Computed values

tetragonal Er2MgSi2 in P4/mbm | r²SCAN | r2SCAN-calculated adhesion work W_adh at the interface with GaN(10−10): 2.04 J/m² | r2SCAN ratio of work of adhesion on GaN(10−10) to work of cohesion: 0.63